Relaxed structures from a DFT study of Be on Si's site at the C core of the 90° Shockley partial in SiC (F-43m)

They can include metastable forms and reference structures, such as a clean host or a free molecule. Learned potentials proposed many of the starting structures, and made any amorphous part.

The defect in the perfect supercell (BeC288Si287), relaxed in r2SCAN:
576
Lattice="16.0065 -15.0911 0 16.0065 15.0911 0 0 0 12.3218" pbc="T T T"
C 16.007 -13.204 0
Si 17.785 -12.576 0
C 12.45 -10.689 0
C 17.785 -10.69 0
Si 14.228 -10.06 0
Si 19.564 -10.061 -0.001
C 8.892 -8.174 0
C 14.228 -8.174 0
C 19.563 -8.175 0.001
Si 10.671 -7.545 0
Si 16.007 -7.546 0
C 10.671 -5.659 0
C 16.007 -5.659 0.001
C 21.341 -5.659 0.006
Si 7.114 -5.03 -0.001
Si 12.45 -5.03 0
Si 17.787 -5.031 0.001
C 7.114 -3.144 0
C 12.45 -3.144 0
C 17.786 -3.144 0.001
C 23.122 -3.145 0.003
Si 3.557 -2.515 -0.001
Si 8.893 -2.515 0
Si 14.229 -2.516 0
Si 19.566 -2.517 0.001
C 3.557 -0.629 0
C 8.892 -0.629 0
C 14.228 -0.629 0
C 19.564 -0.629 0.001
C 24.898 -0.627 0.006
C 30.236 -0.625 0
Si 0 0.002 -0.001
Si 5.335 0 0
Si 10.671 0 -0.001
Si 16.007 0 0
Si 21.345 -0.002 0.001
C 5.335 1.885 0
C 10.67 1.886 -0.001
C 16.006 1.887 -0.001
C 21.342 1.886 0.001
C 26.678 1.888 0.001
Si 7.113 2.514 -0.001
Si 17.785 2.515 0
Si 23.122 2.514 0.001
Si 28.456 2.515 -0.001
C 7.111 4.399 0
C 17.785 4.402 -0.001
C 23.12 4.402 0
Si 19.563 5.03 -0.001
Si 24.899 5.03 0
C 19.563 6.917 -0.001
Si 21.342 7.546 -0.001
C 21.342 9.432 -0.001
C 17.785 11.948 -0.001
C 10.746 9.379 0.141
Si 15.117 -12.576 1.54
C 15.117 -10.689 1.54
C 20.452 -10.69 1.54
Si 11.56 -10.061 1.54
Si 16.896 -10.061 1.54
C 11.56 -8.174 1.54
C 16.895 -8.175 1.541
C 22.231 -8.175 1.541
Si 8.003 -7.545 1.54
Si 13.339 -7.546 1.54
Si 18.675 -7.545 1.54
C 8.003 -5.659 1.54
C 13.339 -5.659 1.54
C 18.673 -5.66 1.542
C 24.003 -5.659 1.545
Si 9.782 -5.03 1.54
Si 15.118 -5.031 1.541
Si 20.455 -5.031 1.54
Si 25.763 -5.012 1.544
C 4.446 -3.144 1.54
C 9.782 -3.144 1.54
C 15.118 -3.144 1.541
C 20.454 -3.144 1.543
C 25.785 -3.137 1.545
Si 6.225 -2.515 1.54
Si 11.56 -2.516 1.54
Si 16.897 -2.516 1.541
Si 22.236 -2.518 1.537
Si 27.565 -2.515 1.538
C 0.89 -0.628 1.54
C 6.224 -0.629 1.54
C 11.56 -0.629 1.54
C 16.896 -0.629 1.541
C 22.232 -0.629 1.543
C 27.567 -0.628 1.541
Si 2.668 0.001 1.54
Si 8.003 -0.001 1.54
Si 13.339 -0.001 1.54
Si 18.676 -0.001 1.541
Si 24.011 -0.001 1.54
Si 29.345 0.001 1.539
C 2.668 1.887 1.54
C 8.002 1.885 1.54
C 13.339 1.886 1.539
C 18.674 1.886 1.54
C 24.009 1.888 1.542
C 29.345 1.887 1.54
Si 4.446 2.515 1.54
Si 9.78 2.514 1.539
Si 15.117 2.515 1.539
Si 20.454 2.514 1.54
Si 25.788 2.515 1.54
C 9.779 4.4 1.538
C 15.117 4.402 1.538
C 20.453 4.401 1.54
C 25.788 4.402 1.54
Si 6.224 5.031 1.539
Si 11.557 5.023 1.535
Si 16.895 5.031 1.539
Si 22.231 5.03 1.54
C 11.561 6.913 1.544
C 16.895 6.917 1.538
C 22.231 6.917 1.54
Si 8.002 7.548 1.538
Si 13.337 7.547 1.534
Si 18.674 7.546 1.539
C 13.343 9.432 1.544
C 18.674 9.432 1.538
Si 15.123 10.067 1.535
Si 20.453 10.061 1.539
C 15.118 11.95 1.538
Si 16.896 12.578 1.539
C 16.006 -13.204 3.08
Si 17.785 -12.576 3.08
C 12.449 -10.689 3.081
C 17.785 -10.69 3.081
Si 14.228 -10.061 3.081
Si 19.563 -10.061 3.08
C 8.892 -8.174 3.08
C 14.228 -8.174 3.081
C 19.563 -8.175 3.081
Si 10.671 -7.545 3.08
Si 16.007 -7.546 3.081
Si 21.342 -7.545 3.081
C 10.671 -5.659 3.08
C 16.006 -5.659 3.081
C 21.34 -5.66 3.084
Si 7.114 -5.03 3.08
Si 12.45 -5.03 3.081
Si 17.786 -5.031 3.082
Si 23.116 -5.03 3.082
C 7.114 -3.144 3.08
C 12.45 -3.144 3.08
C 17.786 -3.144 3.082
C 23.12 -3.143 3.084
C 28.455 -3.142 3.08
Si 3.557 -2.514 3.08
Si 8.893 -2.515 3.08
Si 14.229 -2.516 3.081
Si 19.566 -2.516 3.081
Si 24.897 -2.511 3.082
C 3.557 -0.628 3.08
C 8.892 -0.629 3.08
C 14.228 -0.629 3.08
C 19.564 -0.629 3.082
C 24.898 -0.626 3.084
C 30.234 -0.628 3.08
Si 0 0.001 3.08
Si 5.335 0 3.08
Si 10.671 -0.001 3.08
Si 16.007 0 3.08
Si 21.344 -0.002 3.081
Si 26.677 0 3.081
C 5.335 1.886 3.08
C 10.67 1.886 3.08
C 16.006 1.886 3.08
C 21.342 1.886 3.082
C 26.678 1.887 3.081
Si 7.113 2.515 3.08
Si 12.449 2.513 3.079
Si 17.785 2.515 3.08
Si 23.121 2.515 3.081
Si 28.456 2.515 3.08
C 7.113 4.401 3.08
C 12.449 4.401 3.079
C 17.785 4.402 3.079
C 23.12 4.402 3.081
Si 8.891 5.03 3.08
Si 14.227 5.03 3.078
Si 19.564 5.03 3.08
Si 24.899 5.03 3.08
C 8.89 6.917 3.08
C 14.227 6.918 3.078
C 19.563 6.917 3.079
Si 10.665 7.546 3.079
Si 16.006 7.547 3.078
Si 21.342 7.546 3.08
C 10.671 9.432 3.091
C 16.007 9.433 3.079
C 21.342 9.432 3.08
Si 12.447 10.066 3.079
Si 17.786 10.063 3.078
C 17.785 11.948 3.079
Si 14.227 12.578 3.08
Si 15.117 -12.576 4.621
C 15.117 -10.689 4.621
C 20.452 -10.69 4.621
Si 11.56 -10.061 4.621
Si 16.896 -10.061 4.621
C 11.56 -8.174 4.621
C 16.896 -8.175 4.621
C 22.23 -8.175 4.621
Si 8.003 -7.546 4.62
Si 13.339 -7.546 4.621
Si 18.675 -7.546 4.622
C 8.003 -5.659 4.62
C 13.339 -5.659 4.621
C 18.674 -5.66 4.623
C 24.007 -5.659 4.624
Si 9.782 -5.03 4.621
Si 15.118 -5.031 4.621
Si 20.453 -5.031 4.623
Si 25.78 -5.025 4.63
C 4.446 -3.144 4.62
C 9.782 -3.144 4.62
C 15.118 -3.144 4.621
C 20.454 -3.144 4.624
C 25.787 -3.141 4.624
Si 6.225 -2.515 4.62
Si 11.56 -2.515 4.621
Si 16.897 -2.515 4.622
Si 22.233 -2.516 4.624
Si 27.566 -2.514 4.622
C 0.889 -0.628 4.62
C 6.225 -0.629 4.62
C 11.56 -0.629 4.62
C 16.896 -0.629 4.621
C 22.232 -0.629 4.624
C 27.567 -0.628 4.621
Si 2.667 0 4.62
Si 8.003 0 4.62
Si 13.339 -0.001 4.62
Si 18.675 -0.001 4.622
Si 24.011 0 4.623
Si 29.345 0 4.621
C 2.667 1.886 4.621
C 8.003 1.886 4.62
C 13.339 1.886 4.62
C 18.674 1.886 4.621
C 24.01 1.887 4.622
C 29.345 1.887 4.621
Si 4.446 2.515 4.621
Si 9.781 2.515 4.62
Si 15.117 2.515 4.619
Si 20.453 2.514 4.621
Si 25.789 2.515 4.621
C 9.781 4.401 4.62
C 15.117 4.402 4.619
C 20.453 4.401 4.621
C 25.788 4.402 4.621
Si 6.224 5.031 4.621
Si 11.558 5.03 4.619
Si 16.895 5.031 4.619
Si 22.231 5.03 4.621
C 11.559 6.916 4.619
C 16.895 6.917 4.619
C 22.231 6.917 4.62
Si 8.002 7.546 4.622
Si 13.336 7.548 4.618
Si 18.674 7.546 4.619
C 13.339 9.433 4.619
C 18.674 9.432 4.619
Si 15.117 10.063 4.619
Si 20.453 10.061 4.62
C 15.117 11.948 4.62
Si 16.895 12.577 4.62
C 16.006 -13.204 6.161
Si 17.785 -12.576 6.161
C 12.449 -10.689 6.161
C 17.785 -10.69 6.161
Si 14.228 -10.061 6.161
Si 19.564 -10.061 6.161
C 8.892 -8.174 6.161
C 14.228 -8.174 6.161
C 19.563 -8.175 6.161
Si 10.671 -7.545 6.161
Si 16.007 -7.546 6.161
Si 21.342 -7.546 6.163
C 10.671 -5.659 6.161
C 16.007 -5.659 6.162
C 21.342 -5.66 6.164
Si 7.114 -5.03 6.16
Si 12.45 -5.03 6.161
Si 17.787 -5.03 6.162
Si 23.122 -5.032 6.168
C 7.114 -3.144 6.16
C 12.45 -3.144 6.161
C 17.786 -3.144 6.163
C 23.122 -3.145 6.166
C 28.455 -3.143 6.161
Si 3.557 -2.515 6.16
Si 8.892 -2.515 6.161
Si 14.229 -2.515 6.161
Si 19.566 -2.516 6.164
Si 24.901 -2.517 6.169
C 3.557 -0.629 6.16
C 8.892 -0.629 6.161
C 14.228 -0.629 6.161
C 19.564 -0.629 6.163
C 24.899 -0.629 6.164
C 30.234 -0.628 6.161
Si -0.001 0 6.161
Si 5.335 0 6.161
Si 10.671 0 6.161
Si 16.007 0 6.161
Si 21.344 -0.002 6.164
Si 26.678 0 6.163
C 5.335 1.886 6.161
C 10.671 1.886 6.16
C 16.006 1.887 6.16
C 21.342 1.886 6.162
C 26.678 1.887 6.161
Si 7.114 2.516 6.161
Si 12.449 2.515 6.159
Si 17.785 2.515 6.161
Si 23.121 2.514 6.162
Si 28.456 2.515 6.161
C 7.113 4.401 6.161
C 12.449 4.4 6.159
C 17.784 4.402 6.16
C 23.12 4.402 6.161
Si 8.892 5.032 6.161
Si 14.226 5.032 6.158
Si 19.563 5.03 6.16
Si 24.899 5.03 6.161
C 8.891 6.917 6.161
C 14.227 6.917 6.159
C 19.563 6.917 6.16
Si 10.669 7.547 6.164
Si 16.005 7.548 6.158
Si 21.342 7.546 6.16
C 10.671 9.432 6.16
C 16.008 9.433 6.159
C 21.342 9.432 6.16
Si 12.447 10.062 6.164
Si 17.785 10.062 6.159
C 17.785 11.948 6.16
Si 14.226 12.576 6.161
Si 15.117 -12.576 7.701
C 15.117 -10.689 7.701
C 20.452 -10.69 7.701
Si 11.561 -10.061 7.701
Si 16.896 -10.061 7.701
C 11.56 -8.174 7.701
C 16.896 -8.175 7.702
C 22.23 -8.175 7.702
Si 8.003 -7.546 7.701
Si 13.339 -7.545 7.701
Si 18.675 -7.546 7.702
C 8.003 -5.659 7.701
C 13.339 -5.659 7.701
C 18.675 -5.66 7.703
C 24.012 -5.66 7.705
Si 9.782 -5.03 7.701
Si 15.118 -5.03 7.702
Si 20.457 -5.031 7.705
Si 25.796 -5.036 7.727
C 4.446 -3.144 7.7
C 9.782 -3.144 7.701
C 15.118 -3.144 7.702
C 20.455 -3.145 7.704
C 25.79 -3.145 7.705
Si 6.224 -2.515 7.701
Si 11.56 -2.515 7.701
Si 16.897 -2.515 7.702
Si 22.237 -2.519 7.709
Si 27.566 -2.516 7.705
C 0.889 -0.628 7.701
C 6.225 -0.629 7.701
C 11.56 -0.629 7.701
C 16.896 -0.629 7.702
C 22.233 -0.63 7.704
C 27.567 -0.628 7.702
Si 2.667 0 7.701
Si 8.003 0 7.701
Si 13.339 0 7.701
Si 18.675 -0.001 7.703
Si 24.012 -0.004 7.705
Si 29.345 0 7.702
C 2.667 1.886 7.701
C 8.003 1.886 7.701
C 13.339 1.886 7.7
C 18.674 1.886 7.702
C 24.01 1.886 7.703
C 29.346 1.887 7.701
Si 4.446 2.515 7.701
Si 9.781 2.516 7.701
Si 15.117 2.516 7.7
Si 20.453 2.515 7.702
Si 25.789 2.515 7.702
C 9.781 4.401 7.7
C 15.116 4.402 7.7
C 20.452 4.402 7.701
C 25.788 4.402 7.701
Si 6.224 5.031 7.702
Si 11.558 5.034 7.699
Si 16.895 5.031 7.7
Si 22.231 5.03 7.701
C 11.559 6.913 7.7
C 16.894 6.917 7.7
C 22.231 6.917 7.701
Si 8.004 7.547 7.705
Si 18.673 7.546 7.7
Si 13.331 7.551 7.699
C 13.342 9.435 7.7
C 18.674 9.432 7.7
Si 15.113 10.062 7.699
Si 20.452 10.061 7.7
C 15.117 11.948 7.7
Si 16.894 12.576 7.7
C 16.007 -13.204 9.241
Si 17.785 -12.576 9.241
C 12.45 -10.688 9.241
C 17.785 -10.69 9.241
Si 14.229 -10.06 9.242
Si 19.564 -10.061 9.242
C 8.892 -8.174 9.241
C 14.228 -8.174 9.242
C 19.563 -8.176 9.242
Si 10.671 -7.546 9.241
Si 16.007 -7.545 9.242
Si 21.344 -7.546 9.245
C 10.671 -5.659 9.241
C 16.007 -5.659 9.242
C 21.343 -5.661 9.244
Si 7.114 -5.03 9.241
Si 12.45 -5.03 9.242
Si 17.787 -5.031 9.243
C 7.114 -3.144 9.241
C 12.45 -3.144 9.241
C 17.786 -3.144 9.243
C 23.125 -3.147 9.247
C 28.456 -3.142 9.241
Si 3.556 -2.515 9.241
Si 8.892 -2.515 9.241
Si 14.229 -2.515 9.242
Si 19.566 -2.517 9.244
C 3.557 -0.629 9.241
C 8.892 -0.629 9.241
C 14.228 -0.629 9.241
C 19.564 -0.629 9.243
C 24.901 -0.629 9.244
C 30.235 -0.628 9.241
Si -0.001 0 9.241
Si 5.335 0 9.241
Si 10.671 0 9.241
Si 16.007 0 9.241
Si 21.344 -0.002 9.244
Si 26.679 -0.002 9.245
C 5.335 1.885 9.241
C 10.671 1.886 9.241
C 16.006 1.887 9.241
C 21.342 1.886 9.242
C 26.678 1.888 9.242
Si 7.113 2.516 9.241
Si 12.449 2.516 9.24
Si 17.785 2.515 9.241
Si 23.121 2.514 9.243
Si 28.457 2.515 9.242
C 7.113 4.4 9.241
C 12.449 4.4 9.239
C 17.784 4.402 9.241
C 23.12 4.402 9.242
Si 8.891 5.036 9.241
Si 14.225 5.033 9.239
Si 19.563 5.03 9.241
Si 24.899 5.03 9.242
C 8.89 6.916 9.241
C 14.226 6.918 9.24
C 19.563 6.917 9.24
Si 16.003 7.548 9.239
Si 21.342 7.546 9.241
Si 10.659 7.578 9.24
C 10.675 9.428 9.244
C 16.007 9.433 9.239
C 21.342 9.432 9.241
Si 12.414 10.061 9.24
Si 17.784 10.062 9.239
C 17.785 11.948 9.24
Si 14.222 12.576 9.241
Si 23.141 -5.038 9.262
Si 24.913 -2.532 9.262
Be 25.667 -4.943 10.575
Si 15.118 -12.575 10.781
C 15.118 -10.688 10.782
C 20.451 -10.693 10.782
Si 11.561 -10.061 10.782
Si 16.896 -10.06 10.782
C 11.56 -8.174 10.782
C 16.896 -8.174 10.782
C 22.23 -8.182 10.783
Si 8.003 -7.546 10.781
Si 13.339 -7.545 10.782
Si 18.676 -7.546 10.782
Si 24.01 -7.518 10.775
C 8.003 -5.659 10.781
C 13.339 -5.659 10.782
C 18.675 -5.66 10.783
C 24.01 -5.669 10.794
Si 9.782 -5.03 10.781
Si 15.118 -5.031 10.782
Si 20.459 -5.032 10.785
C 4.446 -3.144 10.781
C 9.782 -3.144 10.781
C 15.118 -3.144 10.782
C 20.454 -3.145 10.784
C 25.797 -3.141 10.795
Si 6.225 -2.515 10.781
Si 11.56 -2.515 10.781
Si 16.897 -2.516 10.782
Si 22.237 -2.519 10.785
Si 27.541 -2.525 10.775
C 0.889 -0.628 10.781
C 6.224 -0.629 10.781
C 11.56 -0.629 10.781
C 16.896 -0.629 10.782
C 22.233 -0.63 10.784
C 27.573 -0.624 10.783
Si 2.667 0 10.781
Si 8.003 0 10.781
Si 13.339 0 10.781
Si 18.676 -0.001 10.782
Si 24.014 -0.004 10.785
Si 29.344 0.002 10.781
C 2.667 1.886 10.781
C 8.003 1.886 10.781
C 13.339 1.886 10.78
C 18.674 1.886 10.782
C 24.01 1.887 10.783
C 29.347 1.889 10.782
Si 4.445 2.514 10.781
Si 9.78 2.516 10.78
Si 15.117 2.516 10.78
Si 20.454 2.515 10.782
Si 25.789 2.514 10.782
C 9.78 4.401 10.78
C 15.116 4.402 10.78
C 20.453 4.402 10.781
C 25.788 4.402 10.782
Si 6.223 5.031 10.781
Si 11.557 5.031 10.775
Si 16.895 5.031 10.78
Si 22.231 5.03 10.781
C 11.558 6.915 10.775
C 16.895 6.918 10.78
C 22.231 6.917 10.781
Si 18.673 7.546 10.78
Si 13.332 7.55 10.778
C 13.34 9.434 10.776
C 18.674 9.432 10.78
Si 15.115 10.063 10.775
Si 20.453 10.061 10.78
C 15.117 11.949 10.78
Si 16.895 12.577 10.78
Si 21.344 -7.544 12.319
Si 23.139 -5.034 12.298
C 28.458 -3.136 12.321
Si 24.909 -2.53 12.299
Si 26.676 -0.002 12.319
Si 12.449 2.514 12.32
C 12.448 4.401 12.318
Si 8.887 5.029 12.318
Si 14.226 5.031 12.319
C 8.885 6.912 12.32
C 14.226 6.918 12.319
Si 10.655 7.531 12.3
Si 16.005 7.547 12.319
C 16.007 9.434 12.318
Si 12.458 10.08 12.3
Si 17.785 10.062 12.319
Si 14.227 12.581 12.318
